First-principles data

Crystal  Space group  Functional  Result
SrGeS2  C2/m  r2SCAN + spin-orbit coupling  magnitude of the valence-band spin splitting 0.00 meV; linear-in-k valence-band spin-splitting parameter 0.00 eV Å; conduction-band spin splitting Δ$_c$ 0.00 meV; coefficient α of the linear-in-k spin splitting in the conduction band 0.00 eV Å
calcium carbonate (CaCO$_3$)  P$\bar{1}$, triclinic  r2SCAN + spin-orbit coupling  magnitude of the valence-band spin splitting 0.00 meV; linear-in-k valence-band spin-splitting parameter 0.00 eV Å; conduction-band spin splitting Δ$_c$ 0.00 meV; coefficient α of the linear-in-k spin splitting in the conduction band 0.00 eV Å
K$_5$TlF$_6$  C2/m, monoclinic  r2SCAN + spin-orbit coupling  magnitude of the valence-band spin splitting 0.00 meV; linear-in-k valence-band spin-splitting parameter 0.00 eV Å; conduction-band spin splitting Δ$_c$ 0.00 meV; coefficient α of the linear-in-k spin splitting in the conduction band 0.00 eV Å
LaBi$_7$Ti$_6$O$_{24}$  P1, triclinic  r2SCAN + spin-orbit coupling  magnitude of the valence-band spin splitting 9 meV; linear-in-k valence-band spin-splitting parameter 0.06 eV Å; conduction-band spin splitting Δ$_c$ 41 meV; coefficient α of the linear-in-k spin splitting in the conduction band 0.47 eV Å
BaBi$_2$Se$_4$  Cmcm, orthorhombic  r2SCAN + spin-orbit coupling  magnitude of the valence-band spin splitting 0.00 meV; linear-in-k valence-band spin-splitting parameter 0.00 eV Å; conduction-band spin splitting Δ$_c$ 0.00 meV; coefficient α of the linear-in-k spin splitting in the conduction band 0.00 eV Å
AgAsTeO6  P-31c  r2SCAN + spin-orbit coupling  magnitude of the valence-band spin splitting 0.00 meV; linear-in-k valence-band spin-splitting parameter 0.00 eV Å; conduction-band spin splitting Δ$_c$ 0.00 meV; coefficient α of the linear-in-k spin splitting in the conduction band 0.00 eV Å
C$_{17}$H$_{13}$ClN$_2$O  P$\bar{1}$, triclinic  r2SCAN + spin-orbit coupling  magnitude of the valence-band spin splitting 0.00 meV; linear-in-k valence-band spin-splitting parameter 0.00 eV Å; conduction-band spin splitting Δ$_c$ 0.00 meV; coefficient α of the linear-in-k spin splitting in the conduction band 0.00 eV Å
Y$_4$Ga$_2$O$_9$  P2$_1$/c, monoclinic  r2SCAN + spin-orbit coupling  magnitude of the valence-band spin splitting 0.00 meV; linear-in-k valence-band spin-splitting parameter 0.00 eV Å; conduction-band spin splitting Δ$_c$ 0.00 meV; coefficient α of the linear-in-k spin splitting in the conduction band 0.00 eV Å
Pb$_4$MgSe$_5$  R$\bar{3}$m, rhombohedral  r2SCAN + spin-orbit coupling  magnitude of the valence-band spin splitting 0.00 meV; linear-in-k valence-band spin-splitting parameter 0.00 eV Å; conduction-band spin splitting Δ$_c$ 0.00 meV; coefficient α of the linear-in-k spin splitting in the conduction band 0.00 eV Å
AgRhF$_4$  P2$_1$/c, monoclinic  r2SCAN + spin-orbit coupling  magnitude of the valence-band spin splitting 0.00 meV; linear-in-k valence-band spin-splitting parameter 0.00 eV Å; conduction-band spin splitting Δ$_c$ 0.00 meV; coefficient α of the linear-in-k spin splitting in the conduction band 0.00 eV Å
SrAlSiN$_3$  P2$_1$, monoclinic  r2SCAN + spin-orbit coupling  magnitude of the valence-band spin splitting 0.00 meV; conduction-band spin splitting Δ$_c$ 14 meV
Li$_2$TiOS$_2$  P2$_1$/c, monoclinic  r2SCAN + spin-orbit coupling  magnitude of the valence-band spin splitting 0.00 meV; linear-in-k valence-band spin-splitting parameter 0.00 eV Å; conduction-band spin splitting Δ$_c$ 0.00 meV; coefficient α of the linear-in-k spin splitting in the conduction band 0.00 eV Å
SrSiN$_2$  Cmce, orthorhombic  r2SCAN + spin-orbit coupling  magnitude of the valence-band spin splitting 0.00 meV; linear-in-k valence-band spin-splitting parameter 0.00 eV Å; conduction-band spin splitting Δ$_c$ 0.00 meV; coefficient α of the linear-in-k spin splitting in the conduction band 0.00 eV Å
C$_{10}$H$_{10}$Br$_2$HgN$_6$O$_2$  P$\bar{1}$, triclinic  r2SCAN + spin-orbit coupling  magnitude of the valence-band spin splitting 0.00 meV; linear-in-k valence-band spin-splitting parameter 0.00 eV Å; conduction-band spin splitting Δ$_c$ 0.00 meV; coefficient α of the linear-in-k spin splitting in the conduction band 0.00 eV Å
BaAsS2  P21/c  r2SCAN + spin-orbit coupling  magnitude of the valence-band spin splitting 0.00 meV; linear-in-k valence-band spin-splitting parameter 0.00 eV Å; conduction-band spin splitting Δ$_c$ 0.00 meV; coefficient α of the linear-in-k spin splitting in the conduction band 0.00 eV Å
cattiite (Mg$_3$(PO$_4$)$_2$·22H$_2$O)  -  r2SCAN + spin-orbit coupling  magnitude of the valence-band spin splitting 0.00 meV; linear-in-k valence-band spin-splitting parameter 0.00 eV Å; conduction-band spin splitting Δ$_c$ 0.00 meV; coefficient α of the linear-in-k spin splitting in the conduction band 0.00 eV Å
C$_{10}$H$_{10}$O$_4$  P$\bar{1}$, triclinic  r2SCAN + spin-orbit coupling  magnitude of the valence-band spin splitting 0.00 meV; linear-in-k valence-band spin-splitting parameter 0.00 eV Å; conduction-band spin splitting Δ$_c$ 0.00 meV; coefficient α of the linear-in-k spin splitting in the conduction band 0.00 eV Å
NaH$_3$  C2/m, monoclinic  r2SCAN + spin-orbit coupling  magnitude of the valence-band spin splitting 0.00 meV; linear-in-k valence-band spin-splitting parameter 0.00 eV Å; conduction-band spin splitting Δ$_c$ 0.00 meV; coefficient α of the linear-in-k spin splitting in the conduction band 0.00 eV Å
KBeH$_3$  P2$_1$/c, monoclinic  r2SCAN + spin-orbit coupling  magnitude of the valence-band spin splitting 0.00 meV; linear-in-k valence-band spin-splitting parameter 0.00 eV Å; conduction-band spin splitting Δ$_c$ 0.00 meV; coefficient α of the linear-in-k spin splitting in the conduction band 0.00 eV Å
Fr$_2$RbH$_3$  I4/mmm, tetragonal  r2SCAN + spin-orbit coupling  magnitude of the valence-band spin splitting 0.00 meV; linear-in-k valence-band spin-splitting parameter 0.00 eV Å; conduction-band spin splitting Δ$_c$ 0.00 meV; coefficient α of the linear-in-k spin splitting in the conduction band 0.00 eV Å
Hg$_2$CdSe$_2$S  Cmc2$_1$, orthorhombic  r2SCAN + spin-orbit coupling  magnitude of the valence-band spin splitting 0.00 meV; linear-in-k valence-band spin-splitting parameter 0.12 eV Å; conduction-band spin splitting Δ$_c$ 0.00 meV; coefficient α of the linear-in-k spin splitting in the conduction band 0.71 eV Å
MgAu2F12  C2/c  r2SCAN + spin-orbit coupling  magnitude of the valence-band spin splitting 0.00 meV; linear-in-k valence-band spin-splitting parameter 0.00 eV Å; conduction-band spin splitting Δ$_c$ 0.00 meV; coefficient α of the linear-in-k spin splitting in the conduction band 0.00 eV Å
GeHSe  Immm  r2SCAN + spin-orbit coupling  magnitude of the valence-band spin splitting 0.00 meV; linear-in-k valence-band spin-splitting parameter 0.00 eV Å; conduction-band spin splitting Δ$_c$ 0.00 meV; coefficient α of the linear-in-k spin splitting in the conduction band 0.00 eV Å
K$_2$Ga$_2$As$_2$O$_7$  P$\bar{3}$m1, trigonal  r2SCAN + spin-orbit coupling  magnitude of the valence-band spin splitting 0.00 meV; linear-in-k valence-band spin-splitting parameter 0.00 eV Å; conduction-band spin splitting Δ$_c$ 0.00 meV; coefficient α of the linear-in-k spin splitting in the conduction band 0.00 eV Å